First-principles data

Calculations on Hf2Fe12P7 in P-6 with PBEsol+DMFT yield a long-time d-shell moment in the paramagnet (maximum over sites) of 0.456 Bohr magnetons and a largest equal-time local magnetic moment of any d shell of 1.806 Bohr magnetons.
Calculations on TiFe4In in F-43m with PBEsol+DMFT yield a long-time d-shell moment in the paramagnet (maximum over sites) of 1.301 Bohr magnetons and a largest equal-time local magnetic moment of any d shell of 2.149 Bohr magnetons.
Calculations on the (001) surface plane of Cu4MnSe4 in I-42m (16.7 Å thick) with PBEsol+DMFT yield a long-time d-shell moment in the paramagnet (maximum over sites) of 3.772 Bohr magnetons and a largest equal-time local magnetic moment of any d shell of 3.913 Bohr magnetons.
Calculations on Sc2NbZn in P4/mmm with PBEsol+DMFT yield a long-time d-shell moment in the paramagnet (maximum over sites) of 0.139 Bohr magnetons and a largest equal-time local magnetic moment of any d shell of 1.802 Bohr magnetons.
Calculations on the (100) surface plane of TaFePt2 in I4/mmm (7.7 Å thick) with PBEsol+DMFT yield a long-time d-shell moment in the paramagnet (maximum over sites) of 2.670 Bohr magnetons and a largest equal-time local magnetic moment of any d shell of 2.820 Bohr magnetons.
With PBEsol+DMFT, we obtain for Nb3NiSe6 in P6322 (remark: not the ground state) a long-time d-shell moment in the paramagnet (maximum over sites) of 0.569 Bohr magnetons and a largest equal-time local magnetic moment of any d shell of 1.710 Bohr magnetons.
Calculations on the (11-20) surface of AgMnSe2 in R3m (5.5 Å film) with PBEsol+DMFT (remark: not the ground state) yield a long-time d-shell moment in the paramagnet (maximum over sites) of 4.117 Bohr magnetons and a largest equal-time local magnetic moment of any d shell of 4.208 Bohr magnetons.
Calculations on a scandium dopant on a titanium site in TiMnPtAl in F-43m (1 out of 8) with PBEsol+DMFT yield a long-time d-shell moment in the paramagnet (maximum over sites) of 0.476 Bohr magnetons and a largest equal-time local magnetic moment of any d shell of 1.811 Bohr magnetons.
Calculations on Mg3Pd12Al in P4/mmm with PBEsol+DMFT yield a long-time d-shell moment in the paramagnet (maximum over sites) of 0.062 Bohr magnetons and a largest equal-time local magnetic moment of any d shell of 0.703 Bohr magnetons.
Calculations on the (0001) surface plane of Fe3As in P63/mmc (10.5 Å thick) with PBEsol+DMFT yield a long-time d-shell moment in the paramagnet (maximum over sites) of 2.343 Bohr magnetons and a largest equal-time local magnetic moment of any d shell of 2.638 Bohr magnetons.
With PBEsol+DMFT, we obtain for TiPtAg in P2/m a long-time d-shell moment in the paramagnet (maximum over sites) of 0.485 Bohr magnetons, a largest equal-time local magnetic moment of any d shell of 1.688 Bohr magnetons and a quasiparticle mass enhancement of 1.367.
With PBEsol+DMFT, we obtain for an iron dopant on a germanium site in AgGeSiP3 in Cm (16.7% Fe-doped) a long-time d-shell moment in the paramagnet (maximum over sites) of 0.932 Bohr magnetons and a largest equal-time local magnetic moment of any d shell of 1.788 Bohr magnetons.
Calculations on a neutral N vacancy in PtNiC6N6 in Fm-3m (28-atom cell) with PBEsol+DMFT yield a long-time d-shell moment in the paramagnet (maximum over sites) of 1.804 Bohr magnetons and a largest equal-time local magnetic moment of any d shell of 1.879 Bohr magnetons.
Calculations on a neutral scandium-on-vanadium antisite defect in ScV2Ga4 in I4/mmm (28-atom host supercell) with PBEsol+DMFT yield a long-time d-shell moment in the paramagnet (maximum over sites) of 0.514 Bohr magnetons and a largest equal-time local magnetic moment of any d shell of 1.982 Bohr magnetons.
Calculations on BaMnO3 in R3m with PBEsol+DMFT yield a long-time d-shell moment in the paramagnet (maximum over sites) of 2.923 Bohr magnetons and a largest equal-time local magnetic moment of any d shell of 3.133 Bohr magnetons.
Calculations on TaV2Si6 in C222 with PBEsol+DMFT yield a long-time d-shell moment in the paramagnet (maximum over sites) of 0.214 Bohr magnetons, a largest equal-time local magnetic moment of any d shell of 1.839 Bohr magnetons and a quasiparticle mass enhancement of 1.163.